layer of H atoms adsorbed on the W(110) surface, 10.5 H/nm² by rev-vdW-DF2 (remark: this method missed its lab check on pure metals) -> average adsorption energy per hydrogen atom relative to ½ H2(g), exothermic adsorption negative -0.72 eV
atomic H overlayer on CoSi2(110) with mixed Co/Si termination, 9.9 H/nm² by r2SCAN+rVV10 on rescaled rev-vdW-DF2 geometries (remark: the same calculation in rev-vdW-DF2 missed its lab check on pure metals; metastable, as a structure with another adatom moved lies lower) -> average adsorption energy per hydrogen atom relative to ½ H2(g), exothermic adsorption negative -0.43 eV